We ran PBEsol on rhombohedral ordered Sn0.125Si0.875 in R3m and found that its lattice constant a is 3.931 Å and its lattice constant c is 38.75 Å. When monoclinic scandium sesquisulfide (Sc2S3) in C2/m is calculated with PBEsol, the lattice constant a is 6.317 Å, the lattice constant b is 10.93 Å, the lattice constant c is 6.291 Å, the density is 3.018 g/cm³, the mean distance to the nearest neighbour is 2.541 Å and the β of the conventional cell is 109.5 °. Measurements on Sc2S3 (Fddd) find a density of 2.91 g/cm³. We ran PBE on the (110) Heusler Co2MnGa surface in Fm-3m (4.0 Å film) and found that its density of states within about 0.2 eV of the Fermi level is 1.277 states/eV per atom, its spin polarisation near the Fermi level is -57.85 % and its largest spin moment on one atom is 3.506 μB. When the (100) monoclinic ordered CoGe0.5Si0.5 surface in P21 (8.9 Å film) is calculated with PBE, the work function is 4.49 eV.